{"formula": "orthorhombic C6H2F2N2O", "sg": "P212121", "xc": "rVV10", "m_e* [m₀]": 4.24}
{"formula": "LaAlTiO5", "sg": "C2/c", "xc": "r2SCAN", "remark": "doubtful", "m_e* [m₀]": 3.76}
{"formula": "hexagonal Sb2Si3S9", "sg": "P63/m", "case": "+1% biaxial strain in the (0001) plane", "xc": "r2SCAN+D3(BJ)", "m_e* [m₀]": 0.82}
{"formula": "monoclinic La3POS2", "sg": "C2/m", "xc": "PBEsol", "m_e* [m₀]": 1.17}
{"formula": "tetragonal Li2BeSnSe4", "sg": "I-4", "case": "at 0.5 GPa", "xc": "PBEsol", "m_e* [m₀]": 0.29}
{"formula": "cubic ScAlBr6", "sg": "Fm-3m", "xc": "LDA", "m_e* [m₀]": 0.58}
{"formula": "triclinic WSBr4", "sg": "P-1", "case": "on the lattice of WSCl4", "xc": "LDA", "remark": "doubtful", "m_e* [m₀]": 1.24}
{"formula": "orthorhombic PbHg3S2Se2", "sg": "Fmm2", "xc": "PBEsol", "m_e* [m₀]": 0.24}
{"formula": "tetragonal SrAg2S2", "sg": "I41/amd", "xc": "HSE06", "m_e* [m₀]": 0.28}
{"formula": "monoclinic AgGa2S3I", "sg": "Cm", "xc": "r2SCAN", "m_e* [m₀]": 0.24}
{"formula": "orthorhombic TiWO5", "sg": "Pmc21", "case": "+1.5% uniaxial strain along [100]", "xc": "PBEsol", "m_e* [m₀]": 1.06}
{"formula": "CaSnCd2O4", "sg": "Aem2", "xc": "r2SCAN", "m_e* [m₀]": 1.52}
{"formula": "orthorhombic Cu2AlBS4", "sg": "Aem2", "xc": "TASK", "m_e* [m₀]": 0.47}
{"formula": "C10H18Br2N4S2Sn", "sg": "P-1", "case": "-2.4% uniaxial strain along [010]", "xc": "optB88-vdW", "remark": "doubtful: the cells may differ in a second way, such as a distortion that only some of them made, so their differences needn't come from the stated change", "m_e* [m₀]": 3.17}
{"formula": "monoclinic ordered AgAlS1.5Te0.5", "sg": "C2", "xc": "HSE06", "m_e* [m₀]": 0.22}
{"formula": "orthorhombic CH4N2O", "sg": "P21212", "case": "at 2 GPa", "xc": "vdW-DF3-opt2", "m_e* [m₀]": 1.74}
{"formula": "orthorhombic Pb3O4", "sg": "Pbam", "case": "+0.5% uniaxial strain along [100]", "xc": "r2SCAN", "m_e* [m₀]": 0.54}
{"formula": "trigonal PbSb2O6", "sg": "P-31m", "case": "+1.5% uniaxial strain along [1-100], other dimensions held", "xc": "PBEsol", "m_e* [m₀]": 0.40}
{"formula": "Ti2N2O", "sg": "P-3m1", "xc": "r2SCAN", "m_e* [m₀]": 0.68}
{"formula": "orthorhombic ordered PbMg3Se2Te1.5S0.5", "sg": "Fmm2", "case": "-3% biaxial strain in the (001) plane, other dimensions held", "xc": "PBEsol", "m_e* [m₀]": 0.35}
{"formula": "monoclinic MgIn2Se2Te2", "sg": "C2", "xc": "PBEsol", "m_e* [m₀]": 0.13}
{"formula": "SrTi3O7", "sg": "P21/m", "case": "+2% uniaxial strain along [100], other dimensions held", "xc": "r2SCAN", "m_e* [m₀]": 1.68}
{"formula": "rhombohedral CaGa2GeO6", "sg": "R-3", "xc": "AK13", "m_e* [m₀]": 0.51}
{"formula": "monoclinic benzene (C6H6)", "case": "-3% biaxial strain in the (001) plane", "xc": "HSE06+D3", "m_e* [m₀]": 1.51}